Task: estimate the r²SCAN+SOC result for monoclinic PbSn2ZnS4 [Cm].
Answer: reciprocal of the direction-averaged inverse hole effective mass 0.673 m₀

Q: What does r2SCAN give for trigonal Al4PAsSb2 [P3m1]?
A: The reciprocal of the direction-averaged inverse hole effective mass is 0.288 m₀.

Q: What does PBEsol give for TlPF6 [R-3]?
A: The reciprocal of the direction-averaged inverse hole effective mass is 2.276 m₀, the VRH shear modulus G is 5.92 GPa, the Young's modulus E in the Hill approximation is 15.56 GPa, the elastic tensor component C11 is 21.17 GPa, the elastic tensor component C12 is 7.12 GPa and the elastic tensor component C13 is 9.12 GPa.

Task: estimate the PBEsol result for CuGaC4PN3 [R3m] (remark: doubtful).
Answer: reciprocal of the direction-averaged inverse hole effective mass 2.984 m₀

Q: What does TM give for monoclinic Ca3MgPNI2 [Pm] (remark: doubtful)?
A: The reciprocal of the direction-averaged inverse hole effective mass is 0.691 m₀.

Q: What does PBEsol give for MgZn3S2Te2 [R3m]?
A: The reciprocal of the direction-averaged inverse hole effective mass is 0.302 m₀.

Q: What does r2SCAN give for rhombohedral In8P7As [R3m]?
A: The reciprocal of the direction-averaged inverse hole effective mass is 0.195 m₀.

Task: estimate the r²SCAN+D3(BJ) result for tetragonal BeCdGeO4 [I-4].
Answer: reciprocal of the direction-averaged inverse hole effective mass 1.920 m₀